Computed values

PbHgS2 (Amm2), at 4 GPa by HSE06 => density of states within about 0.2 eV of the Fermi energy 0.142 states/eV per atom
Y2ZrN3 (P-3m1) by HSE06 => density of states within about 0.2 eV of the Fermi energy 0.154 states/eV per atom